Formula  System  Theory  Remark  Initial-state O 1s binding-energy shift (relative to its element's mean in the defect-free film) [eV]  Initial-state O 1s binding-energy shift (relative to the same atom without the defect) [eV]
underdense amorphous InGaZnO₄ of density 5.53 g/cm³  O atom (bonded to 2 In, 1 Ga and 1 Zn; 3.83 Å from the defect) at interstitial H (charge -1; as H on metal; nearest metals Zn at 1.6 Å, Zn at 1.7 Å, Zn at 2.9 Å, Zn at 3.1 Å and In at 3.3 Å)  r2SCAN  not checked against measurements; a learned potential made the glass; usually not the lowest form at this charge; without the cell's charged background, about 0.2 eV higher per unit of positive charge; with the core hole its sign may differ  -0.04  -0.19